Calculations on BaPd<sub>6</sub>Ga<sub>12</sub> (#166) with DFT-r2SCAN yield a Bader partial charge averaged over Ba sites of 1.26 e, a Bader partial charge averaged over Pd sites of -0.75 e and a Bader partial charge averaged over Ga sites of 0.27 e. With DFT-r2SCAN, we obtain for TiCuIn (P63/mmc) a Bader partial charge averaged over Ti sites of 1.15 e, a Bader partial charge averaged over Cu sites of -0.68 e and a Bader partial charge averaged over In sites of -0.47 e. Calculations on NaGeVSe3 (P21/m) with r²SCAN+rVV10 yield a Bader partial charge averaged over Na sites of 0.85 e, a Bader partial charge averaged over Ge sites of 0.64 e, a Bader partial charge averaged over V sites of 1.38 e and a Bader partial charge averaged over Se sites of -0.96 e. Calculations on Na<sub>2</sub>LiCuO<sub>2</sub> (#136) with DFT-r2SCAN yield a Bader partial charge averaged over Na sites of 0.84 e, a Bader partial charge averaged over Li sites of 0.88 e, a Bader partial charge averaged over Cu sites of 0.33 e and a Bader partial charge averaged over O sites of -1.45 e. With DFT-r2SCAN, we obtain for CeCu2Al5 (Immm) a Bader partial charge averaged over Ce sites of 1.38 e, a Bader partial charge averaged over Cu sites of -2.86 e and a Bader partial charge averaged over Al sites of 0.87 e. Calculations on Mn<sub>6</sub>O<sub>5</sub>F<sub>7</sub> (#1) with r²SCAN+U yield a Bader partial charge averaged over Mn sites of 1.87 e, a Bader partial charge averaged over O sites of -1.15 e and a Bader partial charge averaged over F sites of -0.78 e. Calculations on Na<sub>6</sub>IrO<sub>6</sub> (#148) with DFT-r2SCAN yield a Bader partial charge averaged over Na sites of 0.86 e, a Bader partial charge averaged over Ir sites of 2.21 e and a Bader partial charge averaged over O sites of -1.23 e. Calculations on Rb<sub>2</sub>CdThS<sub>4</sub> (#10) with r²SCAN+rVV10 yield a Bader partial charge averaged over Rb sites of 0.80 e, a Bader partial charge averaged over Cd sites of 1.01 e, a Bader partial charge averaged over Th sites of 2.38 e and a Bader partial charge averaged over S sites of -1.25 e. With r²SCAN+rVV10, we obtain for Ba<sub>2</sub>Pd<sub>3</sub>SnSb<sub>4</sub> (#115) a Bader partial charge averaged over Ba sites of 1.28 e, a Bader partial charge averaged over Pd sites of -0.62 e, a Bader partial charge averaged over Sn sites of 0.13 e and a Bader partial charge averaged over Sb sites of -0.21 e. Calculations on Y<sub>6</sub>AuBr<sub>10</sub> (#2) with r²SCAN+rVV10 yield a Bader partial charge averaged over Y sites of 1.82 e, a Bader partial charge averaged over Au sites of -3.05 e and a Bader partial charge averaged over Br sites of -0.79 e. With DFT-r2SCAN, we obtain for thallium nitrite (#152) a Bader partial charge averaged over Tl sites of 0.82 e, a Bader partial charge averaged over N sites of 0.48 e and a Bader partial charge averaged over O sites of -0.65 e. With r²SCAN+rVV10, we obtain for Ca3BiP (C2/c) a Bader partial charge averaged over Ca sites of 1.41 e, a Bader partial charge averaged over Bi sites of -2.05 e and a Bader partial charge averaged over P sites of -2.17 e. With r²SCAN+rVV10, we obtain for Cd<sub>2</sub>NpI<sub>8</sub> (#12) a Bader partial charge averaged over Cd sites of 0.80 e, a Bader partial charge averaged over Np sites of 1.90 e and a Bader partial charge averaged over I sites of -0.44 e. Calculations on Sr<sub>2</sub>Au (#58) with DFT-r2SCAN yield a Bader partial charge averaged over Sr sites of 1.16 e and a Bader partial charge averaged over Au sites of -2.31 e. With DFT-r2SCAN, we obtain for NbNiPt<sub>5</sub> (#123) a Bader partial charge averaged over Nb sites of 1.77 e, a Bader partial charge averaged over Ni sites of 0.40 e and a Bader partial charge averaged over Pt sites of -0.44 e. Calculations on MnGaNbO<sub>6</sub> (#102) with r²SCAN+U yield a Bader partial charge averaged over Mn sites of 2.07 e, a Bader partial charge averaged over Ga sites of 2.05 e, a Bader partial charge averaged over Nb sites of 2.92 e and a Bader partial charge averaged over O sites of -1.17 e. With DFT-r2SCAN, we obtain for Ni<sub>3</sub>PtCu (#12) a Bader partial charge averaged over Ni sites of 0.15 e, a Bader partial charge averaged over Pt sites of -0.62 e and a Bader partial charge averaged over Cu sites of 0.18 e. Calculations on vacancy-ordered double perovskite potassium hexachloropalladate(IV) (#225) with DFT-r2SCAN yield a Bader partial charge averaged over K sites of 0.89 e, a Bader partial charge averaged over Pd sites of 1.04 e and a Bader partial charge averaged over Cl sites of -0.47 e. Calculations on Cs<sub>2</sub>U<sub>3</sub>OsO<sub>12</sub> (#166) with DFT-r2SCAN yield a Bader partial charge averaged over Cs sites of 0.92 e, a Bader partial charge averaged over U sites of 2.97 e, a Bader partial charge averaged over Os sites of 2.50 e and a Bader partial charge averaged over O sites of -1.10 e. Calculations on LiNiGeO<sub>4</sub> (#74) with r²SCAN+U yield a Bader partial charge averaged over Li sites of 0.90 e, a Bader partial charge averaged over Ni sites of 1.45 e, a Bader partial charge averaged over Ge sites of 2.50 e and a Bader partial charge averaged over O sites of -1.21 e. With DFT-r2SCAN, we obtain for LaZn<sub>2</sub>AsN (#63) a Bader partial charge averaged over La sites of 1.76 e, a Bader partial charge averaged over Zn sites of 0.50 e, a Bader partial charge averaged over As sites of -1.09 e and a Bader partial charge averaged over N sites of -1.68 e. With r²SCAN+rVV10, we obtain for Bi<sub>2</sub>IrSe<sub>4</sub>Cl (#12) a Bader partial charge averaged over Bi sites of 1.19 e, a Bader partial charge averaged over Ir sites of 0.28 e, a Bader partial charge averaged over Se sites of -0.49 e and a Bader partial charge averaged over Cl sites of -0.71 e. With DFT-r2SCAN, we obtain for LaPdAlSi2 (I-4m2) a Bader partial charge averaged over La sites of 1.44 e, a Bader partial charge averaged over Pd sites of -0.94 e, a Bader partial charge averaged over Al sites of 1.76 e and a Bader partial charge averaged over Si sites of -1.13 e. With DFT-r2SCAN, we obtain for ScHf3Zr2 (P-62m) a Bader partial charge averaged over Sc sites of 1.22 e, a Bader partial charge averaged over Hf sites of -0.40 e and a Bader partial charge averaged over Zr sites of 0.00 e.